With PBEsol + Landauer transport, we obtain for the Σ67 (972)[-111] symmetric tilt grain boundary in bcc W (remark: the same calculation in r2SCAN missed its lab check) a RA of 1.19 fΩ m², a mean electron reflectivity of 51.8 % and a Landauer conductance per unit area of 0.4356 ×10¹⁵ S/m².
Calculations on an O atom (bonded to 3 Ga at 1.85 to 1.89 Å) in non-crystalline Ga-Zn oxide of metal composition Ga:Zn = 2:1 (defect-free quenched configuration #2) with r²SCAN with semicore states (remark: such values missed their lab check; a learned potential made the glass) yield an oxygen-17 quadrupolar coupling C_Q of 6.27 MHz.
With LAK with a full core hole on r²SCAN geometries, we obtain for an O atom (of a hydroxyl; neighbours In at 2.17 Å (which has 6 O), In at 2.24 Å (6 O), In at 2.28 Å (6 O); H at 0.988 Å; 0.99 Å from the defect) at interstitial H (charge +1; as a hydroxyl; nearest metals In at 2.3 Å, Ga at 2.6 Å, In at 2.6 Å, In at 2.7 Å and Ga at 2.9 Å) in In-Ga-Zn oxide (amorphous, 2:2:1 metal atomic ratio) (spectrum broadened by 1 eV, photon energies calibrated using the experimental ZnO peak) (remark: such values missed their lab check; a learned potential made the glass) an O K-edge absorption onset at a cross section of 0.25 Mb of 533.33 eV, an O K-edge XAS centroid (528–548 eV) of 539.36 eV, an O K-edge XANES peak energy (peak 1 of 2) of 535.1 eV and an energy position of oxygen K-edge XANES peak 2 of 2 of 539.5 eV.
Calculations on an interstitial H atom close to the interface of a-Al<sub>2</sub>O<sub>3</sub> with bixbyite-type In<sub>2</sub>O<sub>3</sub>(001) (4.9 Å from interface 2 in a-Al<sub>2</sub>O<sub>3</sub>, bonded to 1 O for q = +1 and to 2 Al for q = -1) with DFT-HSE06 (remark: one site in one model; this method missed its lab check) yield an effective correlation energy U_eff at charge state 0 of -3.03 eV.